Calculated properties

At the r2SCAN level, orthorhombic MnIrSi in Pnma (elements: metals) shows an energy of the cheapest swap of two unlike atoms of 1.72 eV.
According to r2SCAN+rVV10, orthorhombic Cu2HgSnTe4 in Pmn2_1 has a bulk modulus of 51 GPa.
According to r2SCAN+U, triclinic Rb6Fe6SnSi17O48 in P1 has a bulk modulus of 53 GPa.
According to HSEsol, alpha-GaPO4 has a net magnetic moment of 0.00 μB/atom.